Simulation summary

crystal, space group, case, functional, result
Ba3SrTa2O9, "P6_3/m, No. 176", start: HSE06, G0W0 from HSE06, minimum direct G0W0 band gap (HSE06 starting point) 6.80 eV; difference between the lowest direct and fundamental band gaps (E_dir − E_g) from G₀W₀ on top of HSE06 0.03 eV
SrPtO3, "Cmcm, No. 63", temperature: 300, "Boltzmann equation in PET-MAD, on a structure that the potential relaxed and DFT didn't", "relative coherence contribution to the lattice thermal conductivity at 300 K (BTE, machine-learned potential) 1 %; τ_4ph⁻¹/τ_tot⁻¹ for heat-carrying phonons at T = 300 K (machine-learned potential, Boltzmann equation) 5 %; cutoff MFP giving half of the total lattice thermal conductivity at 300 K by the BTE with a machine-learned force field 59.2 nm"
WSeBr4, "I4, No. 79", -, r2SCAN+D4, mass density 4.97 g/cm3; formation energy with respect to competing phases 18 meV atom⁻¹
Na2ZnSnS4, "I-4, No. 82", -, the Wannier-Mott model (on r2SCAN's masses and permittivity), a_exc (Wannier-Mott) 10.1 angstrom; exciton binding energy E_b (Wannier–Mott model) 0.161 eV
Ba2BiAs2, "Immm, No. 71", -, r2SCAN+rVV10, net spin moment 0.00 μ_B/atom
Na2MgSiO4, "Pc, No. 7", -, "at 1064 nm, r2SCAN carried to HSE06's gap by Miller's rule", "d_max at 1064 nm for E(2ω) ∥ E(ω) 0.35 pm/V; powder d_eff (λ = 1064 nm) 0.18 pm/V; nonlinear optical figure of merit d²/n³ for phase matching at 1064 nm 0.00 pm²/V²; d_eff (1064 nm, best phase-matching direction) 0.00 pm/V"
Na2HgGe, "Cmcm, No. 63", -, r²SCAN, mass density 5.23 g/cm3; electronic DOS g(E_F) 0.08 per eV per atom
K2Mg2H3F3, "R-3m, No. 166", -, HSE06, computed band-gap energy 5.70 eV